Computed values

Crystal; Symmetry; System; Method; Remark; Formation energy with Fermi level at valence band top (charge 0) [eV]
B-Nb2O5; C2/c; Gd on Nb's site, with the pure elements as reservoirs; HSE06; "a hybrid suits this metal reservoir poorly; the guest's 4f shell is frozen; not checked against measurements"; 2.79